bare anatase TiO2(101), Cl atom (bonded to 3 F, and to O of the surface) of intact adsorbed ClF3, coverage 0.86 per nm²
functional: r2SCAN ΔSCF on r2SCAN+rVV10 geometries
remark: not checked against measurements; at best metastable, as a reacted form is lower
initial-state contribution to the chlorine 2p3/2 chemical shift from chlorine with 3 bonded fluorine neighbours in ClF3 vapour: -0.41 eV